An O atom (of a hydroxyl; neighbours In at 2.12 Å (which has 6 O), In at 2.30 Å (6 O), In at 2.41 Å (4 O); H at 1.022 Å; 1.02 Å from the defect) at interstitial H (charge -1; as a hydroxyl; nearest metals Zn at 2.6 Å, In at 2.7 Å, In at 2.7 Å, In at 2.7 Å and In at 2.9 Å) in non-crystalline InGaZnO4 formed by cooling at 270 kelvin per picosecond was studied in HSE06 ΔSCF on r2SCAN geometries (remark: a learned potential made the glass; it may ionize in a larger cell; metals trap two of the electrons, and in HSE06 such forms are almost never as stable as charge +1; without the cell's charged background, about 0.2 eV higher per unit of positive charge), where its core-electron binding energy shift ΔCEBE of O 1s from the O mean in the defect-free film equals 0.41 eV.